According to PBEsol + Landauer transport, the Ag-decorated (001) Σ5 twist GB in BCC Mo (substitutional at Mo site, 2.01 solute atoms/nm²) (remark: the same calculation in r2SCAN missed its lab check on pure metals' clean boundaries; may not be converged) has an excess specific resistance relative to the clean boundary of 0.14 fΩ m², a specific resistance of 1.21 fΩ m², a mean electron reflection probability of 60.6 % and a ballistic Landauer conductance per unit area of 0.5018 ×10¹⁵ S/m².
According to HSE06 hybrid DFT, near-interfacial V_O defect with one N atom added, a-SiO2 on a-InGaZnO4 (in the amorphous SiO2, 0.3 Å away from interface 1) (remark: one site in one model; the defect moves or rebonds away from this site; its depth differs with its charge) has a d_min of the N atom (bond to O, q = +4) of 1.320 angstrom, a Q(N) from IAO analysis, charge state +4 of 0.01 e and a largest atomic Hirshfeld spin population, on N, charge state +4 of 0.58 μ_B.
At the HISS level, interstitial C in monoclinic ZrO2 in P21/c (net spin 0 μB at charge 0 and 1 μB at charge -1, in a metastable form at charge 0) (remark: one charge is never the lowest (negative U); a lower electronic state was found; the host also self-traps holes; such values missed their lab check) shows a FWHM at 0 K of the luminescence from hole capture by a centre of charge -1 of 0.64 eV.
At the PW6B95-D3(BJ)//ωB97X-D3(BJ) level, the gas-phase ligand exchange PtH(MeCp)(CH3)2 + AlH3 → PtH2(MeCp)(CH3) + AlH2(CH3) (remark: not checked against measurements) shows an enthalpy of the singlet transition state for step 1 of 2 relative to the separated reactants at 298 K of 16.9 kJ mol⁻¹.
According to ωB97X-D3(BJ), the reaction of SiBr4 with CH3SH to form SiBr3SCH3 and HBr in the gas phase has a r(Si–Br) of the reacting bond in the first reactant of 2.18 angstrom, a first-reactant Mayer bond order for the Si–Br bond that undergoes reaction of 1.26, a Hirshfeld charge of Si in the first reactant of 0.25 e, a d(H–S) of the reacting bond in the second reactant of 1.34 angstrom and a Mayer bond order (MBO) of the reactive H–S bond in the second reactant of 0.98.
According to r²SCAN+rVV10//rev-vdW-DF2, H transfer from adsorbed CHC to the Mo/Si-terminated tetragonal MoSi2(110) surface to give C2* and H* (remark: not checked against measurements) has a reaction energy at infinite separation of the adsorbed species of 0.22 eV.
At the optB88-vdW on rev-vdW-DF2 geometries level, an ordered monolayer of the carboxylic acid C12H24O3 (R-COOH → RCOO* + H*, R = 11-hydroxyundecyl, H* on a surface anion) on unmodified GaN (10-10) surface (4.06 × 10¹⁴ molecules/cm², 2 per cell) (remark: this kind of calculation missed its lab check; such changes were mostly too negative) shows a change in work function after coating, taken as the vacuum-level step with band bending neglected of -0.22 eV.
At the RPBE-D3(0) on r²SCAN+rVV10 geometries level, one Ne atom on free-standing monolayer 1H-MoS2 with two neighbouring S vacancies in the upper face (at the transition state for permeation) (remark: bonds of the sheet break open; new bonds form within the sheet) shows a total magnetic moment μ_tot (spin contribution) of 0.00 μ_B.
At the r²SCAN with a full core hole level, an O atom (neighbours Ga at 1.85 Å (which has 4 O), Zn at 1.93 Å (4 O), Zn at 2.03 Å (4 O)) in a-InGaZnO (In:Ga:Zn = 1:3:6) (undefected host, quenched structure no. 8, broadening width 1 eV, energies corrected to reproduce the experimental peak in ZnO) (remark: not checked against measurements; a learned potential made the glass) shows a maximum cross-section σ_max of the 1st of 3 O K-edge absorption peaks of 1.06 Mb, an absolute height of the 2nd of 3 peaks in the oxygen K-edge absorption spectrum of 0.84 Mb and an O K-edge XAS peak height (absolute cross section, 3rd of 3 peaks) of 0.46 Mb.
According to DFT (PBEsol), RP-phase Sr4Zr3O10 ((001)-oriented film under -2% biaxial strain, space group P21/c, axes of the ideal Ruddlesden-Popper cell with a ≤ b, single domain, 0 K, constant strain) (remark: not checked against measurements; the Ruddlesden-Popper cell can't hold tilts that may lower it) has a smallest eigenvalue of the static dielectric tensor of 24.4, an intermediate principal static dielectric constant of 31.7 and a largest principal static dielectric constant of 33.6.
At the HSE06 hybrid DFT level, a vacancy of Ga next to interstitial H in beta-Ga2O3 in C2/m (on the Ga site with 4 O neighbours at a mean 1.84 Å, net spin 2 μB at charge 0 and 1 μB at charge -1, in a metastable form at charge 0) (remark: one charge is never the lowest (negative U); the spin is unsure; the carrier changes its orbital on the way; from an extrapolated curve; such barriers missed their lab check, and real ones can be far lower) shows a classical barrier for electron capture at charge state 0 (configuration-coordinate diagram) of 0.40 eV.
According to r²SCAN+rVV10, TaCl5 adsorbed on bare wurtzite-phase ZnO(10-10) (coverage 0.75 per nm², reacted: split into TaCl3 (on O and Zn) and 2 × Cl (on Zn), 2 Ta-Cl bonds opened) (remark: not checked against measurements; other products may be lower) has an energy of reactive adsorption from the gas phase, negative for exothermic adsorption of -4.06 eV.